crystal & system & theory & remark & result \\
\hline
amorphous phase of InGaZnO4 (270 K/ps quench) & O atom (bonded to 2 In, 1 Ga and 1 Zn; 3.53 Å from the defect) at an O vacancy with one H 3.5 Å away (charge -1; as H on metal; the missing O was bonded to 1 In and 3 Zn; the metals nearest to the vacant site are In at 1.6 Å, In at 1.8 Å, Zn at 2.0 Å, Zn at 3.6 Å and In at 3.9 Å) & HSE06 on r2SCAN geometries & such values missed their lab check; a learned potential made the glass; metals trap two of the electrons, and in HSE06 such forms are almost never as stable as charge +1; includes a lasting rearrangement of the glass & ¹⁷O C_Q -3.77 MHz \\
amorphous oxide with a metal composition of In:Ga:Zn = 2:1:2 & O atom (bonded to 1 In, 1 Ga and 1 Zn at 1.84 to 2.11 Å), no defects, quench #5 & r2SCAN with semicore states & such values missed their lab check; a learned potential made the glass & ¹⁷O C_Q 5.56 MHz \\
amorphous ternary oxide containing indium and gallium in a mole ratio of 3 to 1 & O atom (bonded to 4 In; 3.15 Å from the defect) at an O vacancy (charge +2; the missing O was bonded to 3 In; nearest metals In at 2.4 Å, In at 2.6 Å, In at 2.8 Å, In at 2.8 Å and Ga at 2.9 Å) & HSE06 on r2SCAN geometries & such values missed their lab check; a learned potential made the glass & ¹⁷O C_Q 4.19 MHz \\
amorphous In-Ga oxide (In:Ga = 1:1) & O atom (bonded to 2 In and 2 Ga at 1.89 to 2.29 Å) (the lower in coupling of 2 such), defect-free, quenched sample 8 & r2SCAN with semicore states & such values missed their lab check; a learned potential made the glass & ¹⁷O C_Q -2.44 MHz \\
amorphous ternary oxide containing indium and zinc in a mole ratio of 1 to 3 & O atom (bonded to 2 In and 2 Zn; 2.61 Å from the defect) at an O vacancy holding one H (charge -1; as H on metal; the missing O was bonded to 1 In and 3 Zn; nearest metals Zn at 1.3 Å, In at 2.0 Å, Zn at 2.1 Å, Zn at 2.3 Å and Zn at 3.1 Å) & HSE06 on r2SCAN geometries & such values missed their lab check; a learned potential made the glass; it may ionize in a larger cell; metals trap two of the electrons, and in HSE06 such forms are almost never as stable as charge +1 & ¹⁷O C_Q -2.63 MHz \\
amorphous oxide with a metal composition of In:Ga:Zn = 2:3:1 & O atom (bonded to 3 Ga; to 3 Ga and 1 Zn without the defect; 3.39 Å from the defect) at interstitial H (charge -1; as a hydroxyl; nearest metals In at 2.6 Å, Ga at 2.6 Å, In at 2.7 Å, Ga at 2.8 Å and In at 2.8 Å) & HSE06 on r2SCAN geometries & such values missed their lab check; a learned potential made the glass; metals trap two of the electrons, and in HSE06 such forms are almost never as stable as charge +1; includes a lasting rearrangement of the glass & ¹⁷O C_Q 4.85 MHz \\
amorphous In-Ga oxide (In:Ga = 1:5) & O atom (bonded to 3 Ga; 2.87 Å from the defect) at an O vacancy (charge 0; the missing O was bonded to 3 Ga; nearest metals Ga at 1.4 Å, Ga at 1.8 Å, Ga at 2.2 Å, Ga at 3.4 Å and Ga at 3.4 Å) & LAK on r2SCAN geometries & such values missed their lab check; a learned potential made the glass & ¹⁷O C_Q 5.63 MHz \\
amorphous oxide with a metal composition of In:Ga:Zn = 10:1:1 & O atom (bonded to 3 In at 2.07 to 2.15 Å), no defects, quench #7 & r2SCAN with semicore states & such values missed their lab check; a learned potential made the glass & ¹⁷O C_Q 5.56 MHz \\
amorphous In2O3 & O atom (bonded to 3 In at 2.04 to 2.18 Å), no defects, quench #7 & r2SCAN with semicore states & such values missed their lab check; a learned potential made the glass & ¹⁷O C_Q 4.31 MHz \\
amorphous ternary oxide containing gallium and zinc in a mole ratio of 1 to 5 & O atom (bonded to 4 Zn; 3.74 Å from the defect) at interstitial H (charge +1; as a hydroxyl; nearest metals Zn at 2.3 Å, Zn at 2.5 Å, Zn at 2.5 Å, Zn at 2.6 Å and Zn at 2.7 Å) & r2SCAN & such values missed their lab check; a learned potential made the glass & ¹⁷O C_Q 1.64 MHz; quadrupolar asymmetry 0.38 \\
amorphous ternary oxide containing indium and gallium in a mole ratio of 1 to 2 & O atom (bonded to 1 In and 2 Ga; to 2 In and 1 Ga without the defect; 2.49 Å from the defect) at an O vacancy (charge +2; the missing O was bonded to 3 Ga; nearest metals Ga at 2.2 Å, Ga at 2.6 Å, Ga at 2.6 Å, Ga at 3.1 Å and Ga at 3.2 Å) & LAK on r2SCAN geometries & such values missed their lab check; a learned potential made the glass; includes a lasting rearrangement of the glass & ¹⁷O C_Q 5.87 MHz \\
amorphous oxide with a metal composition of In:Ga:Zn = 4:1:1 & O atom (bonded to 2 In and 2 Zn at 2.02 to 2.26 Å), no defects, quench #7 & r2SCAN with semicore states & such values missed their lab check; a learned potential made the glass & ¹⁷O C_Q 3.06 MHz \\
amorphous oxide with a metal composition of In:Ga:Zn = 5:1:3 & O atom (bonded to 4 In at 2.10 to 2.55 Å), no defects, quench #5 & LAK on r2SCAN geometries & such values missed their lab check; a learned potential made the glass & ¹⁷O C_Q 3.60 MHz \\
amorphous ternary oxide containing indium and zinc in a mole ratio of 5 to 1 & O atom (bonded to 3 In and 1 Zn; 3.16 Å from the defect) at an O vacancy holding two H (charge 0; as two H on metals; the missing O was bonded to 2 In and 1 Zn; nearest metals Zn at 2.0 Å, In at 2.2 Å, In at 2.5 Å, Zn at 2.7 Å and In at 3.5 Å) & r2SCAN & such values missed their lab check; a learned potential made the glass; includes a lasting rearrangement of the glass & ¹⁷O C_Q 3.41 MHz; quadrupolar asymmetry 0.20 \\
amorphous ternary oxide containing gallium and zinc in a mole ratio of 1 to 1 & O atom (bonded to 2 Ga and 1 Zn at 1.82 to 1.95 Å) (the higher in coupling of 2 such), no defects, quench #6 & r2SCAN with semicore states & such values missed their lab check; a learned potential made the glass & ¹⁷O C_Q 6.37 MHz \\
amorphous ternary oxide containing indium and zinc in a mole ratio of 1 to 1 & O atom (bonded to 2 In and 2 Zn at 1.98 to 2.24 Å), no defects, quench #5 & r2SCAN with semicore states & such values missed their lab check; a learned potential made the glass & ¹⁷O C_Q -4.14 MHz \\
amorphous oxide with a metal composition of In:Ga:Zn = 2:1:3 & O atom (bonded to 1 In, 1 Ga and 2 Zn at 1.81 to 2.31 Å), no defects, quench #7 & r2SCAN with semicore states & such values missed their lab check; a learned potential made the glass & ¹⁷O C_Q 3.29 MHz \\
amorphous oxide with a metal composition of In:Ga:Zn = 1:4:1 & O atom (bonded to 2 Ga and 1 Zn; 2.88 Å from the defect) at an O vacancy holding two H (charge 0; as two H on metals; the missing O was bonded to 3 Ga; nearest metals Ga at 2.1 Å, Ga at 2.3 Å, Ga at 2.9 Å, Zn at 3.0 Å and Ga at 3.2 Å) & LAK on r2SCAN geometries & such values missed their lab check; a learned potential made the glass; includes a lasting rearrangement of the glass & ¹⁷O C_Q 5.13 MHz \\
amorphous oxide with a metal composition of In:Ga:Zn = 1:3:6 & O atom (neighbours Ga at 1.80 Å (which has 4 O), Zn at 1.92 Å (4 O), Zn at 1.94 Å (2 O); 3.05 Å from the defect) at an O vacancy holding one H (charge -1; as H on metal; the missing O was bonded to 1 Ga and 3 Zn; nearest metals Zn at 1.5 Å, Ga at 1.7 Å, Zn at 2.0 Å, Zn at 2.3 Å and Ga at 3.5 Å) & LAK on r2SCAN geometries & such values missed their lab check; a learned potential made the glass; metals trap two of the electrons, and in HSE06 such forms are almost never as stable as charge +1 & ¹⁷O C_Q 4.25 MHz; quadrupolar asymmetry 0.60 \\
amorphous Ga-Zn oxide (Ga:Zn = 5:1) & O atom (bonded to 3 Ga at 1.80 to 1.91 Å), defect-free, quenched sample 3 & LAK on r2SCAN geometries & such values missed their lab check; a learned potential made the glass & ¹⁷O C_Q 5.04 MHz \\
amorphous oxide with a metal composition of In:Ga:Zn = 3:1:1 & O atom (bonded to 3 In; 3.72 Å from the defect) at an O vacancy with one H 3.4 Å away (charge -1; as H on metal; the missing O was bonded to 2 In, 1 Ga and 1 Zn; the metals nearest to the vacant site are In at 1.9 Å, In at 1.9 Å, In at 2.5 Å, Zn at 2.5 Å and Ga at 3.3 Å) & HSE06 on r2SCAN geometries & such values missed their lab check; a learned potential made the glass; metals trap two of the electrons, and in HSE06 such forms are almost never as stable as charge +1 & ¹⁷O C_Q 5.42 MHz \\
amorphous In-Ga-Zn oxide (In:Ga:Zn = 5:1:6) & O atom (bonded to 3 In and 1 Zn; 3.51 Å from the defect) at an O vacancy (charge +2; the missing O was bonded to 4 Zn; nearest metals Zn at 2.0 Å, Zn at 2.1 Å, Zn at 2.1 Å, Zn at 2.3 Å and Ga at 3.3 Å) & HSE06 on r2SCAN geometries & such values missed their lab check; a learned potential made the glass; the sign means little, as η is near 1 & ¹⁷O C_Q 2.58 MHz \\
amorphous ternary oxide containing gallium and zinc in a mole ratio of 2 to 1 & O atom (bonded to 3 Ga at 1.86 to 1.96 Å), no defects, quench #4 & LAK on r2SCAN geometries & such values missed their lab check; a learned potential made the glass & ¹⁷O C_Q 4.89 MHz \\
amorphous In-Zn oxide (In:Zn = 2:1) & O atom (bonded to 2 In and 2 Zn; 3.42 Å from the defect) at an O vacancy holding two H (charge +2; as one H on metal and a hydroxyl; the missing O was bonded to 1 In and 2 Zn; nearest metals Zn at 1.7 Å, In at 2.1 Å, Zn at 2.5 Å, In at 3.4 Å and In at 3.5 Å) & r2SCAN & such values missed their lab check; a learned potential made the glass; the sign means little, as η is near 1 & ¹⁷O C_Q 3.28 MHz; quadrupolar asymmetry 0.95 \\
amorphous ternary oxide containing indium and zinc in a mole ratio of 1 to 5 & O atom (bonded to 3 In and 1 Zn; to 2 In and 2 Zn without the defect; 3.80 Å from the defect) at interstitial H (charge -1; as a hydroxyl; nearest metals Zn at 2.3 Å, Zn at 2.3 Å, Zn at 2.6 Å, In at 2.6 Å and In at 2.6 Å) & LAK on r2SCAN geometries & such values missed their lab check; a learned potential made the glass; metals trap two of the electrons, and in HSE06 such forms are almost never as stable as charge +1 & ¹⁷O C_Q 1.71 MHz \\
amorphous In-Ga oxide (In:Ga = 2:1) & O atom (bonded to 4 In; 3.46 Å from the defect) at interstitial H (charge -1; as a hydroxyl; nearest metals In at 2.4 Å, Ga at 2.4 Å, In at 2.6 Å, In at 2.6 Å and In at 3.1 Å) & LAK on r2SCAN geometries & such values missed their lab check; a learned potential made the glass; metals trap two of the electrons, and in HSE06 such forms are almost never as stable as charge +1; includes a lasting rearrangement of the glass & ¹⁷O C_Q 2.85 MHz \\
amorphous oxide with a metal composition of In:Ga:Zn = 1:1:2 & O atom (bonded to 1 In, 1 Ga and 1 Zn; 2.82 Å from the defect) at an O vacancy (charge 0; the missing O was bonded to 2 Ga and 1 Zn; nearest metals Zn at 1.5 Å, Ga at 1.8 Å, Ga at 2.1 Å, Zn at 3.1 Å and Zn at 3.3 Å) & r2SCAN & such values missed their lab check; a learned potential made the glass; includes a lasting rearrangement of the glass & ¹⁷O C_Q 5.69 MHz; quadrupolar asymmetry 0.56 \\
amorphous ternary oxide containing indium and zinc in a mole ratio of 1 to 2 & O atom (bonded to 1 In and 2 Zn; 3.49 Å from the defect) at an O vacancy (charge +2; the missing O was bonded to 2 In and 2 Zn; nearest metals Zn at 2.2 Å, Zn at 2.7 Å, In at 2.8 Å, In at 3.0 Å and Zn at 3.1 Å) & r2SCAN & such values missed their lab check; a learned potential made the glass & ¹⁷O C_Q 2.79 MHz; quadrupolar asymmetry 0.43 \\
amorphous In-Ga-Zn oxide (In:Ga:Zn = 1:1:4) & O atom (bonded to 2 Ga and 2 Zn; to 2 Ga and 1 Zn without the defect; 3.27 Å from the defect) at an O vacancy (charge 0; the missing O was bonded to 2 Ga and 2 Zn; nearest metals Ga at 1.5 Å, Ga at 1.6 Å, Zn at 2.5 Å, Zn at 2.8 Å and Zn at 3.3 Å) & HSE06 on r2SCAN geometries & such values missed their lab check; a learned potential made the glass; includes a lasting rearrangement of the glass & ¹⁷O C_Q 4.09 MHz \\
amorphous Ga2O3 & O atom (bonded to 4 Ga; to 3 Ga without the defect; 2.78 Å from the defect) at an O vacancy (charge +2; the missing O was bonded to 3 Ga; nearest metals Ga at 1.9 Å, Ga at 2.2 Å, Ga at 2.9 Å, Ga at 3.0 Å and Ga at 3.2 Å) & r2SCAN & such values missed their lab check; a learned potential made the glass; includes a lasting rearrangement of the glass & ¹⁷O C_Q 3.70 MHz; quadrupolar asymmetry 0.65 \\